Within r²SCAN, CsCaZrF7 in Cmcm is found to have a volume of 16.9 Å³/atom.
Within rev-vdW-DF2, HSi₂O₃Br in No. 146 is found to have a volume of 18.9 Å³/atom.
KMn₂HS₂ in No. 123 was studied in r²SCAN, where its volume equals 18.3 Å³/atom.
Gd4O4Se3 in Amm2 was studied in r²SCAN, where its volume equals 18.7 Å³/atom.
Na₄FeO₂F₃ in No. 156 was studied in r2SCAN+U, where its volume equals 11.3 Å³/atom.
Within r²SCAN, BaIr₂Ge₂ in No. 139 is found to have a volume of 21.4 Å³/atom.
Within r²SCAN, Ni2SiAs in P21/m is found to have a volume of 13.1 Å³/atom.
Ra₃Ho₄O₉ in No. 155 was studied in r²SCAN, where its volume equals 17.3 Å³/atom.
RbYCl3 in P63/mmc was studied in r2SCAN+rVV10, where its volume equals 29.1 Å³/atom.
RhSbTe₃ in No. 62 was studied in GGA-PBE, where its volume equals 28.5 Å³/atom.
Within r²SCAN, Sc₃SiC in No. 221 is found to have a volume of 17.3 Å³/atom.
Within r²SCAN, Co2GaAl4 in C2/m is found to have a volume of 13.9 Å³/atom.